Compound  Case  Method  Remark  Energy required to fully detach neutral H without re-optimisation of any atomic positions [eV]
p(2×2)-reconstructed Si(100) slab (initially adsorbate-free, tilted dimers) with HF added at an areal density of 1.7 nm⁻²  recoil ejection of H from the surface, kick along the outward normal to the H atom, which has 1 H-Si bond to the surface and lies 0.07 Å below the highest atom, 1.18 nm² cell at 0 K  HSE06 on r2SCAN geometries  the same calculation in r2SCAN missed its lab check on differences between elements' cohesive energies  3.47